Calculated properties

1. PtC₂O₄N₃H₈Cl₂ (P1̄): r2SCAN+rVV10 theoretical density 3.01 g cm⁻³, energy above the lowest-energy combination of other phases 269 meV/atom, atomization energy per atom 4.00 eV/atom
2. CdSiAsP (I212121), (011) surface: r²SCAN surface formation energy 0.77 J/m^2
3. RhMoTi₃ (Cmcm): r²SCAN (remark: the magnetic order is undecided) magnetic moment 0.00 μ_B/atom
4. Bi₁₀Te₃(101̄4) (R3̄m): r²SCAN vacuum work function 4.10 eV
5. Ag₄TlSe₃(001) (P4/mmm): r²SCAN vacuum work function 4.35 eV
6. beta-MnO2 (P42/mnm): r²SCAN theoretical density 5.25 g cm⁻³, energy above the lowest-energy combination of other phases -98 meV/atom, atomization energy per atom 4.98 eV/atom; vs expt.: density 5.03 g/cm³ (pyrolusite, 298 K), cohesive energy 4.4716 eV per atom (tetragonal, 0 K)
7. PdGeS (Pca21): r2SCAN+rVV10 theoretical density 6.85 g cm⁻³, energy above the lowest-energy combination of other phases -43 meV/atom, atomization energy per atom 4.37 eV/atom
8. IrCo₂(001) (Cmcm), ISPIN = 1: r2SCAN+rVV10 surface formation energy 3.00 J/m^2